an isolated pair of neutral Mn and Cs atoms, lowest electronic state found, head-on collision, by centre-of-mass energy by scalar-relativistic MP2 (remark: not checked against measurements; far from CCSD(T), as second order isn't enough) => distance of closest approach (at 30 eV) 1.404 Å
As + Ta system (two neutral atoms in free space), lowest-energy electronic solution found, head-on encounter, energy as ECM by scalar-relativistic r²SCAN (remark: not checked against measurements; lacks spin-orbit coupling, which matters here) => distance of closest approach (at 1 eV) 1.791 Å, distance of closest approach (at 3 eV) 1.732 Å, distance of closest approach (at 10 eV) 1.600 Å, distance of closest approach (at 30 eV) 1.397 Å, distance of closest approach (at 100 eV) 1.134 Å